crystal; space group; system; method; remark; result
MgRh4Ge6(001); I-42m, no. 121; 4.5 Å film; HSE06 hybrid DFT; doubtful; density of states within about 0.2 eV of the Fermi level 0.409 states/eV per atom
α-quartz SiO2; P3221; Na substituting for Si, 5.56% Na; DFT (PBEsol); doubtful: the cell's symmetry or starting geometry may have kept it from a lower structure; "net spin moment of the cell 3 μB; largest spin moment on one atom 0.485 μB"